When the gas-phase ion-pair formation e⁻ + dmap → (CH3)2NCH2CHCH3⁺ (rearranged) + O⁻ + e⁻ (parent molecule: 1-dimethylamino-2-propoxyl radical) is calculated with ωB97M-V//ωB97X-D3(BJ) (remark: not checked against measurements), the reaction threshold energy from thermochemistry at 0 K is 7.38 eV.
When the gas-phase ion-pair formation e⁻ + CuCp(SMe2) → Cu(SMe2)⁺ + Cp⁻ + e⁻ is calculated with PBE0-D3(BJ)//ωB97X-D3(BJ) (remark: not checked against measurements), the reaction threshold energy from thermochemistry at 0 K is 7.20 eV.
We ran B2GP-PLYP-D3(BJ)//ωB97X-D3(BJ) on Al–I bond cleavage on electron attachment to gas-phase AlI giving I⁻ and neutral Al (remark: not checked against measurements) and found that its reaction threshold energy from thermochemistry at 0 K is 0.79 eV.
When the gas-phase dissociative electron attachment e⁻ + MeCp → C5H4⁻ (SMILES [C]1C=CC=C1) + CH3 (parent molecule: methylcyclopentadienyl radical) is calculated with PBE0-D3(BJ)//ωB97X-D3(BJ) (remark: not checked against measurements), the reaction threshold energy from thermochemistry at 0 K is 2.78 eV.
When the gas-phase ion-pair formation e⁻ + MoO2Cl(OMe) → MoOCl(OMe)⁺ + O⁻ + e⁻ is calculated with r2SCAN-D4//ωB97X-D3(BJ) (remark: not checked against measurements), the reaction threshold energy from thermochemistry at 0 K is 13.11 eV.
We ran CCSD(T)//ωB97X-D3(BJ) on the gas-phase dissociative electron attachment e⁻ + Te(NMe2)(OH) → Te(NMe2)⁻ + OH (remark: not checked against measurements) and found that its reaction threshold energy from thermochemistry at 0 K is 1.12 eV.
We ran ωB97M-V//ωB97X-D3(BJ) on the gas-phase dissociative ionization e⁻ + CH2Ph → C7H6 (SMILES [CH]c1ccccc1) + H⁺ + 2 e⁻ (parent molecule: benzyl radical) (remark: not checked against measurements; a ground state's spin is unsure) and found that its reaction threshold energy from thermochemistry at 0 K is 18.17 eV.
We ran CCSD(T)//ωB97X-D3(BJ) on the gas-phase dissociative ionization e⁻ + Si(vinyl)F → Si(vinyl)⁺ + F + 2 e⁻ (remark: not checked against measurements) and found that its reaction threshold energy from thermochemistry at 0 K is 13.10 eV.